First-principles data

formula, symmetry, system, functional, result
SnGeO₄, I4̄m2, "-2.4% biaxial strain in the (001) plane, other dimensions held", r2SCANh, theoretical E_g (direct) 4.063 eV
Sc₂ZnGeO₆, R3̄, -, DFT-PBEsol, long-wavelength index of refraction (isotropic average) 2.155; birefringence n_∥ − n_⊥ relative to the optic axis -0.115
Bi₄Sb₂S₃, P3̄m1, "+2.25% biaxial strain in the (0001) plane, other dimensions held", HSE06+D3, ⟨d_NN⟩ 2.908 Å; d_min(S–first shell) 2.762 Å; distance from S to its farthest first-shell neighbor 3.034 Å
tin cobalt germanide SnCo₃Ge₂, P6/mmm, -, DFT-PBEsol, atomic volume 14.2 Å3/atom